DFT results

Compound  Symmetry  System  Theory  Remark  Result
BaFe2Si  #194  -  GGA-PBEsol  -  lowest optical phonon at the zone centre (negative if imaginary) 31.70 cm⁻¹
Au2In2S3Te  C2  -  GGA-PBEsol  -  lowest optical phonon at the zone centre (negative if imaginary) 36.03 cm⁻¹
Ba4Pd  #221  -  HISS  -  lowest optical phonon at the zone centre (negative if imaginary) 43.30 cm⁻¹
CuPt-ordered Ga2PAs  #160  pressure: 2 GPa  CHGNet 0.3.0 (machine-learned potential)  -  lowest optical phonon at the zone centre (negative if imaginary) 52.54 cm⁻¹
Nb3TiSi2Sn2  #156  -  GGA-PBEsol  -  lowest optical phonon at the zone centre (negative if imaginary) 92.17 cm⁻¹
Zn3Lu4Ga  #123  -  PET-OMAD-S (machine-learned potential)  -  lowest optical phonon at the zone centre (negative if imaginary) 51.27 cm⁻¹
RhCo5  C2/m  -  SevenNet-l3i5 (machine-learned potential)  -  lowest optical phonon at the zone centre (negative if imaginary) 75.96 cm⁻¹
MgZrAg  P4/nmm  -  EAM (force field)  doubtful: it relaxed to a cell whose proportions differ from the given one's by over 8%  lowest optical phonon at the zone centre (negative if imaginary) 81.23 cm⁻¹
hcp Sn  #194  -  GGA-PBEsol  -  lowest optical phonon at the zone centre (negative if imaginary) 36.32 cm⁻¹
C4H12Br6O4Ta2  #2  pressure: 0.5 GPa  r²SCAN+D3(BJ)  -  lowest optical phonon at the zone centre (negative if imaginary) 31.09 cm⁻¹
Ag2PdO2  #71  +2% equibiaxial strain in (010), other strain components zero  GGA-PBEsol  -  lowest optical phonon at the zone centre (negative if imaginary) 31.99 cm⁻¹
HfPdBi  #189  -  PET-OMat-S (machine-learned potential)  -  lowest optical phonon at the zone centre (negative if imaginary) -35.84 cm⁻¹
MgAgP  #129  -  GGA-PBEsol  -  lowest optical phonon at the zone centre (negative if imaginary) 64.79 cm⁻¹
K3BrI2  #44  -  GGA-PBEsol  -  lowest optical phonon at the zone centre (negative if imaginary) 17.59 cm⁻¹; mean electronic relative permittivity 2.210; long-wavelength refractive index (mean over directions) 1.487
CSe2  #136  pressure: 4.5 GPa  rVV10  -  lowest optical phonon at the zone centre (negative if imaginary) 56.04 cm⁻¹
K3In2Br5  I4/mmm  -  PET-OMat-S (machine-learned potential)  -  lowest optical phonon at the zone centre (negative if imaginary) 17.39 cm⁻¹
Sr2WTiO6  #12  -  HSE  -  lowest optical phonon at the zone centre (negative if imaginary) 71.90 cm⁻¹
Cu5Zn4In  #123  -  GGA-PBEsol  -  lowest optical phonon at the zone centre (negative if imaginary) 58.47 cm⁻¹
Hf2FeCu  #123  -  HISS  -  lowest optical phonon at the zone centre (negative if imaginary) 96.94 cm⁻¹
Co2AuSn  #123  -  DFT-LDA  -  lowest optical phonon at the zone centre (negative if imaginary) 95.31 cm⁻¹
Ni5Cu7  #65  -  r²SCAN  doubtful  lowest optical phonon at the zone centre (negative if imaginary) 93.97 cm⁻¹
LiBi4Sb3O14  #15  -  GGA-PBEsol  -  lowest optical phonon at the zone centre (negative if imaginary) 48.81 cm⁻¹; mean electronic relative permittivity 5.620; long-wavelength refractive index (mean over directions) 2.371
NbCoNiAl  #216  -  GGA-PBEsol  -  lowest optical phonon at the zone centre (negative if imaginary) 107.3 cm⁻¹
W4Ni3  #191  -  EAM (force field)  -  lowest optical phonon at the zone centre (negative if imaginary) 98.93 cm⁻¹